[LAK] Ti4LaCa2LiO12 (I4/mmm, No. 139), at 16 gigapascals: electron effective mass m* = 0.59 m₀
[PBE] CuBr, 2D form, cell parameters taken from CuI (remark: without LO-TO splitting): top zone-centre optical mode = 169 1/cm
[PBEsol] Mn2As (P4/nmm, No. 129), -1.2% axial strain in the [110] direction: mean transverse normal strain = 0.246 %
[PET-OMat-S+D3(BJ) (machine-learned potential)] CdSiMoO6 (P312, No. 149): incompressibility = 136 GPa